Crystal	Case	Functional	Remark	Result
amorphous SiO2 with 4.1 OH per 100 Å² of surface	(benzene)(1,3-cyclohexadiene)ruthenium adsorbed on a full inhibitor layer of bis(dimethylamino)dimethylsilane (bound by SiMe2(NMe2)2 + H* → SiC4H12N* + C2H7N; 2.1 per nm²), slab cell with a surface area of 1.45 nm²	transition-state theory on r2SCAN+rVV10	not checked against measurements; one patch of a glass that a learned potential made; the slab has a lower form; with estimated vibrations	activation energy for molecular desorption from the Arrhenius equation at 250 °C 0.65 eV; log10 of the pre-exponential factor for molecular desorption in s⁻¹ at 250 °C 17.9; lg(k_des/s⁻¹), molecular desorption, T = 150 °C 10.1; lg(k_des/s⁻¹), molecular desorption, T = 250 °C 11.6; lg(k_des/s⁻¹), molecular desorption, T = 350 °C 12.6
a-MoO3 with 4.1 OH/nm² (Mo native oxide model)	HfCl4 adsorbed on a full inhibitor layer of aniline (bound by aniline + OH* → C6H6N* + H2O; 2.7 per nm²), less one molecule per cell,, slab cell with a surface area of 1.46 nm²	transition-state theory on HSE06-D3(BJ)//r2SCAN+rVV10	not checked against measurements; one patch of a glass that a learned potential made; with estimated vibrations	activation energy for molecular desorption from the Arrhenius equation at 250 °C 1.17 eV; lg(k_des/s⁻¹), molecular desorption, T = 150 °C 3.8; lg(k_des/s⁻¹), molecular desorption, T = 250 °C 6.5; lg(k_des/s⁻¹), molecular desorption, T = 350 °C 8.3
amorphous HfO2 with 6.7 OH per 100 Å² of surface	(cyclopentadienyl)tris(dimethylamido)hafnium adsorbed on a full inhibitor layer of butylphosphonic acid (bound by BuPO3H2 + OH* → PC4H10O3* + H2O; 3.3 per nm²), less one molecule per cell,, slab cell with a surface area of 1.19 nm²	transition-state theory on r2SCAN+rVV10	not checked against measurements; one patch of a glass that a learned potential made; with estimated vibrations	activation energy for molecular desorption from the Arrhenius equation at 250 °C 1.10 eV; log10 of the pre-exponential factor for molecular desorption in s⁻¹ at 250 °C 19.1; lg(k_des/s⁻¹), molecular desorption, T = 150 °C 6.0; lg(k_des/s⁻¹), molecular desorption, T = 250 °C 8.5; lg(k_des/s⁻¹), molecular desorption, T = 350 °C 10.2
amorphous Si3N4 surface with 4.3 NH2 nm⁻² and 4.3 NH nm⁻²	1,3-dimethylimidazol-2-ylidene adsorbed, slab cell with a surface area of 1.16 nm²	transition-state theory on r2SCAN+rVV10	not checked against measurements; one patch of a glass that a learned potential made; the slab has a lower form	activation energy for molecular desorption from the Arrhenius equation at 250 °C 0.84 eV; log10 of the pre-exponential factor for molecular desorption in s⁻¹ at 250 °C 16.3; lg(k_des/s⁻¹), molecular desorption, T = 150 °C 6.3; lg(k_des/s⁻¹), molecular desorption, T = 250 °C 8.3; lg(k_des/s⁻¹), molecular desorption, T = 350 °C 9.5; lg(k_des/s⁻¹), molecular desorption, T = 450 °C 10.4